DFT results

According to vdW-DF2, orthorhombic CsNpAgS3 [Cmcm, orthorhombic] has a density of states within about 0.4 eV of the Fermi energy of 0.578 states/eV per atom, a spin polarization ratio near the Fermi energy of 100 % and a largest on-site spin moment of 3.196 μB.

According to HSE06+D3(BJ), rhombohedral Sb4S3 [R-3m, rhombohedral] has a density of states within about 0.4 eV of the Fermi energy of 0.074 states/eV per atom.

At the r²SCAN level, trigonal Ni2Cu7Sn3 [P3m1, trigonal] (P = 10 GPa) shows a density of states within about 0.4 eV of the Fermi energy of 0.287 states/eV per atom.

At the DFT-LDA level, orthorhombic MoReTe4 [Pmmn, orthorhombic] shows a density of states within about 0.4 eV of the Fermi energy of 0.396 states/eV per atom.

At the MVS level, hexagonal Ga2AlN2As [P63mc, hexagonal] shows a density of states within about 0.4 eV of the Fermi energy of 0.133 states/eV per atom.

According to r²SCAN+rVV10, tetragonal Zn7CuO8 [P4/mmm, tetragonal] has a density of states within about 0.4 eV of the Fermi energy of 0.070 states/eV per atom, a spin polarization ratio near the Fermi energy of -80.57 % and a largest on-site spin moment of 0.646 μB.

At the HSE level, cubic PuCd3 [Pm-3m, cubic] (remark: not the ground state; doubtful: the cells may be in different spin or electronic states, so their differences needn't come from the stated change) shows a density of states within about 0.4 eV of the Fermi energy of 0.955 states/eV per atom and a largest on-site spin moment of 5.639 μB.

At the GGA-PBEsol level, InCrO2 [C2/m] (+1.5% biaxial strain in the (010) plane) shows a density of states within about 0.4 eV of the Fermi energy of 0.409 states/eV per atom, a largest on-site spin moment of 2.642 μB, a strain energy per atom of 4.541 meV atom⁻¹ and an avg. in-plane stress (+ = tension) of 3.812 GPa.

According to r²SCAN+D3(BJ)-ATM, ZrTa3Pt2Ge4 [P1] (P1 order with 50% unlike pairs) has a density of states within about 0.4 eV of the Fermi energy of 0.407 states/eV per atom.

At the rev-vdW-DF2 level, TaCoSe5 [Cmcm] (+0.75% uniaxial strain along [100]) shows a density of states within about 0.4 eV of the Fermi energy of 0.688 states/eV per atom.

According to HSE, monoclinic MnFe5CoGe [P2/m, monoclinic] (+2% isotropic strain within the (100) plane) has a density of states within about 0.4 eV of the Fermi energy of 0.392 states/eV per atom, a spin polarization ratio near the Fermi energy of -43.50 % and a largest on-site spin moment of 3.695 μB.

According to GGA-PBEsol, CrN [I4/mmm] (-1% uniaxial strain along [100]) has a density of states within about 0.4 eV of the Fermi energy of 0.787 states/eV per atom, a largest on-site spin moment of 2.115 μB, a strain energy per atom of 1.017 meV atom⁻¹ and a uniaxial stress (tension positive) of -3.483 GPa. In the lab, unstrained CrN (phase not stated) shows an ordered moment of 2.36 μB (for Cr, 4.2 K, low-temperature distorted phase, neutron diffraction).

According to GGA-PBEsol, orthorhombic MnNiSn [Cmcm, orthorhombic] has a density of states within about 0.4 eV of the Fermi energy of 0.680 states/eV per atom, a spin polarization ratio near the Fermi energy of -32.80 %, a shear modulus (VRH average) of 50.16 GPa, a polycrystalline Young's modulus (Hill) of 133.6 GPa, a maximum zone-centre vibrational frequency of the computational cell of 264.2 cm⁻¹ and a largest on-site spin moment of 3.180 μB.

At the r²SCAN level, rhombohedral In5GaAlSb7 [R3m, rhombohedral] (at the lattice parameters of In5GaAlAs7) shows a density of states within about 0.4 eV of the Fermi energy of 0.427 states/eV per atom.

At the HSE level, orthorhombic LaPdPtGe2 [F222, orthorhombic] (I-4m2-type ordering) shows a density of states within about 0.4 eV of the Fermi energy of 0.458 states/eV per atom.

At the r²SCAN level, PdSiTe [Pca21] (+1% biaxial strain in the (100) plane) (remark: doubtful: the average over energy may be far from the value at the Fermi level itself, and can even change the other way) shows a density of states within about 0.4 eV of the Fermi energy of 0.185 states/eV per atom.

According to DFT-LDA, tetragonal WCr2PtC [P4/mmm, tetragonal] has a density of states within about 0.4 eV of the Fermi energy of 0.983 states/eV per atom and a largest on-site spin moment of 0.961 μB.

According to r²SCAN, tetragonal Sc5MnPd4 [P4/mmm, tetragonal] (ferromagnetic configuration) has a density of states within about 0.4 eV of the Fermi energy of 0.760 states/eV per atom and a spin polarization ratio near the Fermi energy of -18.27 %.

According to HISS+SOC, monoclinic CoPtIr2Ge2Si6 [Pm, monoclinic] (-3% isotropic strain within the (001) plane) has a density of states within about 0.4 eV of the Fermi energy of 0.213 states/eV per atom.

At the mBEEF level, trigonal Al3B5N5As3 [P3m1, trigonal] shows a density of states within about 0.4 eV of the Fermi energy of 0.074 states/eV per atom.

At the r²SCAN level, tetragonal Mn7CuO8 [P4/mmm, tetragonal] (at the lattice parameters of Mg7CuO8) shows a density of states within about 0.4 eV of the Fermi energy of 0.336 states/eV per atom, a spin polarization ratio near the Fermi energy of 47.64 %, a shear modulus (VRH average) of 54.00 GPa, a polycrystalline Young's modulus (Hill) of 150.2 GPa, an elastic constant C11 of 287.2 GPa and an elastic constant C12 of 211.0 GPa.

At the vdW-DF3-opt2 level, triclinic ScAl5As5Se [P1, triclinic] shows a density of states within about 0.4 eV of the Fermi energy of 0.208 states/eV per atom.

According to r²SCAN+rVV10, orthorhombic V6MnCo [Cmmm, orthorhombic] (P = 2.5 GPa) has a density of states within about 0.4 eV of the Fermi energy of 0.820 states/eV per atom.

According to r²SCAN, monoclinic Pd3Fe7 [C2/m, monoclinic] (ferromagnetic (010) planes stacked antiferromagnetically) has a density of states within about 0.4 eV of the Fermi energy of 0.922 states/eV per atom, a largest on-site spin moment of 3.126 μB and a relative energy vs. the run started from ferromagnetic order of 267.4 meV per Fe atom.

At the r²SCAN+rVV10 level, trigonal Zr2Ni12Si7 [P-3, trigonal] shows a density of states within about 0.4 eV of the Fermi energy of 0.496 states/eV per atom.

At the HSE level, tetragonal CrZn3 [I4/mmm, tetragonal] (ferromagnetic (001) planes stacked antiferromagnetically) shows a density of states within about 0.4 eV of the Fermi energy of 0.351 states/eV per atom and a largest on-site spin moment of 3.742 μB.

According to GGA-PBEsol, monoclinic Ag2InSeS2 [Cc, monoclinic] ((001) biaxial strain, ε∥ = +3%, ε⊥ = 0) (remark: doubtful: the average over energy may be far from the value at the Fermi level itself, and can even change the other way) has a density of states within about 0.4 eV of the Fermi energy of 0.488 states/eV per atom.

According to HSE, orthorhombic Ba2Pd3Bi3 [Immm, orthorhombic] has a density of states within about 0.4 eV of the Fermi energy of 0.265 states/eV per atom.

At the GGA-PBEsol level, tetragonal Mg2Pt9Pd [P4/mmm, tetragonal] shows a density of states within about 0.4 eV of the Fermi energy of 0.860 states/eV per atom, a shear modulus (VRH average) of 89.52 GPa, a polycrystalline Young's modulus (Hill) of 237.8 GPa, an elastic constant C11 of 309.8 GPa, an elastic constant C12 of 192.9 GPa and an elastic constant C13 of 188.9 GPa.

According to HSE, Cr3Hf2Ta3C8 [P2/m] (+4.5% uniaxial strain along [001], other dimensions held) has a density of states within about 0.4 eV of the Fermi energy of 0.180 states/eV per atom, a spin polarization ratio near the Fermi energy of 32.18 % and a largest on-site spin moment of 2.521 μB.

At the GGA-PBEsol level, NiAgCu6 [Pmm2] shows a density of states within about 0.4 eV of the Fermi energy of 0.470 states/eV per atom.

According to r²SCAN, tetragonal CrAu2Ni [I-4m2, tetragonal] has a density of states within about 0.4 eV of the Fermi energy of 0.822 states/eV per atom and a largest on-site spin moment of 3.602 μB.